Computed values

gaseous OsOF, name: fluorooxoosmium
functional: CCSD(T)//ωB97X-D3(BJ)
remark: not checked against measurements
vertical ionization energy: 9.43 eV
vertical electron affinity: 2.81 eV
adiabatic electron affinity: 2.89 eV
anion vertical detachment energy: 2.90 eV

gaseous Ga(OMe), name: methoxogallium
functional: r2SCAN-D4//ωB97X-D3(BJ)
remark: not checked against measurements
vertical ionization energy: 9.15 eV
adiabatic ionization energy: 8.95 eV

gaseous MeNHNH2, name: methylhydrazine
functional: CCSD(T)//ωB97X-D3(BJ)
vertical ionization energy: 9.46 eV
adiabatic ionization energy: 7.61 eV

gaseous SiO2, name: silicon dioxide
functional: PBE0-D3(BJ)//ωB97X-D3(BJ)
vertical ionization energy: 12.52 eV
adiabatic ionization energy: 12.45 eV

gaseous MnI2, name: manganese diiodide
functional: r2SCAN-D4//ωB97X-D3(BJ)
remark: not checked against measurements; includes a large, rough spin-orbit shift
vertical ionization energy: 8.86 eV

gaseous MoOClBr, name: bromochlorooxomolybdenum
functional: ωB97M-V//ωB97X-D3(BJ)
remark: not checked against measurements
vertical ionization energy: 9.53 eV
adiabatic ionization energy: 9.24 eV
vertical electron affinity: 2.13 eV
adiabatic electron affinity: 2.25 eV
anion vertical detachment energy: 2.32 eV

gaseous BiPh3, name: triphenylbismuth
functional: B2GP-PLYP-D3(BJ)//ωB97X-D3(BJ)
remark: not checked against measurements
vertical ionization energy: 7.94 eV
adiabatic ionization energy: 7.58 eV

gaseous WF3Cl, name: chlorotrifluorotungsten
functional: B2GP-PLYP-D3(BJ)//ωB97X-D3(BJ)
remark: not checked against measurements; a ground state's spin is unsure
vertical ionization energy: 9.33 eV
adiabatic ionization energy: 8.49 eV
vertical electron affinity: 1.70 eV
adiabatic electron affinity: 2.32 eV

gaseous SiH3(dmae), name: (2-dimethylaminoethoxy)silane
functional: ωB97M-V//ωB97X-D3(BJ)
remark: not checked against measurements
vertical ionization energy: 8.76 eV
adiabatic ionization energy (the cation is rearranged): 7.62 eV

gaseous Sr(C5Me5)2, name: bis(pentamethylcyclopentadienyl)strontium
functional: ωB97M-V//ωB97X-D3(BJ)
remark: not checked against measurements
vertical ionization energy: 6.82 eV
adiabatic ionization energy: 6.39 eV
vertical electron affinity: 0.02 eV

gaseous BEt2Cl, name: chlorodiethylborane
functional: B2GP-PLYP-D3(BJ)//ωB97X-D3(BJ)
vertical ionization energy: 10.27 eV
adiabatic ionization energy: 9.62 eV

gaseous BH3(thf), name: trihydrido(tetrahydrofuran)boron
functional: B2GP-PLYP-D3(BJ)//ωB97X-D3(BJ)
remark: not checked against measurements
vertical ionization energy: 10.23 eV
adiabatic ionization energy: 8.52 eV

gaseous WF4Cl2, name: dichlorotetrafluorotungsten
functional: B2GP-PLYP-D3(BJ)//ωB97X-D3(BJ)
remark: not checked against measurements
vertical ionization energy: 12.46 eV
adiabatic ionization energy: 11.20 eV
vertical electron affinity: 3.27 eV
adiabatic electron affinity: 3.57 eV
anion vertical detachment energy: 3.88 eV

gaseous Se(NCO)2, name: bis(isocyanato)selenium
functional: PBE0-D3(BJ)//ωB97X-D3(BJ)
remark: not checked against measurements
vertical ionization energy: 9.11 eV
adiabatic ionization energy: 8.67 eV
vertical electron affinity: 0.35 eV
adiabatic electron affinity: 2.30 eV
anion vertical detachment energy: 3.76 eV

gaseous GaH(NMe2)2, name: bis(dimethylamido)hydridogallium
functional: B2GP-PLYP-D3(BJ)//ωB97X-D3(BJ)
vertical ionization energy: 7.61 eV

gaseous ZnCl(dmae), name: chloro(2-dimethylaminoethoxo)zinc
functional: r2SCAN-D4//ωB97X-D3(BJ)
remark: not checked against measurements
vertical ionization energy: 8.67 eV
adiabatic ionization energy (the cation is rearranged): 7.98 eV
adiabatic electron affinity: 0.30 eV
anion vertical detachment energy: 1.61 eV

gaseous MoO2Cl2(py), name: dichlorodioxo(pyridine)molybdenum
functional: PBE0-D3(BJ)//ωB97X-D3(BJ)
remark: not checked against measurements
vertical ionization energy: 10.01 eV
adiabatic ionization energy (the cation is rearranged): 9.09 eV
vertical electron affinity: 1.67 eV
adiabatic electron affinity: 2.16 eV
anion vertical detachment energy: 2.54 eV

gaseous SiCl(SH), name: chloro(sulfanyl)silicon
functional: PBE0-D3(BJ)//ωB97X-D3(BJ)
remark: not checked against measurements
vertical ionization energy: 9.32 eV
adiabatic ionization energy: 8.94 eV
vertical electron affinity: 0.75 eV
adiabatic electron affinity: 1.07 eV
anion vertical detachment energy: 1.62 eV

gaseous C6F14, name: perfluorohexane
functional: PBE0-D3(BJ)//ωB97X-D3(BJ)
vertical ionization energy: 11.95 eV
adiabatic ionization energy: 11.29 eV

gaseous GeCl2(OiPr), name: dichloro(isopropoxo)germanium
functional: ωB97M-V//ωB97X-D3(BJ)
remark: not checked against measurements
vertical ionization energy: 8.98 eV
vertical electron affinity: 2.42 eV
adiabatic electron affinity: 3.59 eV
anion vertical detachment energy: 4.39 eV

gaseous GaMe2(NEtMe), name: (ethylmethylamido)dimethylgallium
functional: r2SCAN-D4//ωB97X-D3(BJ)
remark: this method's mean absolute error is over its lab check's limit
vertical ionization energy: 7.60 eV

gaseous SiMeI2, name: diiodo(methyl)silicon
functional: PBE0-D3(BJ)//ωB97X-D3(BJ)
remark: not checked against measurements
vertical ionization energy: 7.85 eV
adiabatic ionization energy: 7.01 eV
vertical electron affinity: 1.60 eV
adiabatic electron affinity: 2.47 eV
anion vertical detachment energy: 3.03 eV

gaseous Zn(CH2SiMe3)Cl, name: chloro(trimethylsilylmethyl)zinc
functional: B2GP-PLYP-D3(BJ)//ωB97X-D3(BJ)
vertical ionization energy: 9.88 eV

gaseous MnOBr2, name: dibromooxomanganese
functional: B2GP-PLYP-D3(BJ)//ωB97X-D3(BJ)
remark: not checked against measurements; spin-contaminated; an electronic state is unsure
vertical ionization energy: 11.01 eV

gaseous CuCp(PH3), name: (cyclopentadienyl)(phosphine)copper
functional: B2GP-PLYP-D3(BJ)//ωB97X-D3(BJ)
remark: not checked against measurements
vertical ionization energy: 7.47 eV
adiabatic ionization energy: 7.31 eV

gaseous InMe2(OSiMe3), name: dimethyl(trimethylsiloxo)indium
functional: B2GP-PLYP-D3(BJ)//ωB97X-D3(BJ)
remark: not checked against measurements
vertical ionization energy: 9.36 eV
adiabatic ionization energy: 8.45 eV
adiabatic electron affinity: 0.66 eV
anion vertical detachment energy: 1.59 eV

gaseous InMeI, name: iodo(methyl)indium
functional: r2SCAN-D4//ωB97X-D3(BJ)
remark: not checked against measurements
vertical ionization energy: 7.58 eV
adiabatic ionization energy: 6.76 eV
adiabatic electron affinity: 2.12 eV

gaseous BF2(OH), name: difluoro(hydroxy)borane
functional: B2GP-PLYP-D3(BJ)//ωB97X-D3(BJ)
remark: not checked against measurements
vertical ionization energy: 13.96 eV
adiabatic ionization energy: 12.92 eV

gaseous LaH2(NH2), name: amidodihydridolanthanum
functional: r2SCAN-D4//ωB97X-D3(BJ)
remark: not checked against measurements
vertical ionization energy: 8.13 eV
adiabatic ionization energy (the cation is rearranged): 6.36 eV
vertical electron affinity: 0.57 eV
adiabatic electron affinity: 0.65 eV
anion vertical detachment energy: 0.72 eV

gaseous GeMe2(OMe), name: methoxodimethylgermanium
functional: CCSD(T)//ωB97X-D3(BJ)
remark: not checked against measurements
vertical ionization energy: 7.43 eV
adiabatic ionization energy: 6.31 eV
vertical electron affinity: 0.85 eV
adiabatic electron affinity: 1.57 eV
anion vertical detachment energy: 2.13 eV

gaseous HfMe(NMe2), name: (dimethylamido)(methyl)hafnium
functional: B2GP-PLYP-D3(BJ)//ωB97X-D3(BJ)
remark: not checked against measurements; the spin-orbit correction may lower a closed shell slightly too much
vertical ionization energy: 6.25 eV
adiabatic ionization energy: 6.05 eV

gaseous TaCl4(OSiMe3), name: tetrachloro(trimethylsiloxo)tantalum
functional: B2GP-PLYP-D3(BJ)//ωB97X-D3(BJ)
remark: not checked against measurements
vertical ionization energy: 10.59 eV
adiabatic ionization energy (the cation is in loosely held pieces): 9.24 eV
vertical electron affinity: 1.67 eV
adiabatic electron affinity: 2.01 eV
anion vertical detachment energy: 2.36 eV